DFT results

[ωB97X-D3(BJ)] gaseous AlMe(nBu), name: butyl(methyl)aluminium: minimum Al–C distance between central atom and ligand = 1.974 Å, maximum Al–C distance (central atom to ligand) = 1.980 Å, angle subtended at Al by two C atoms = 118 degrees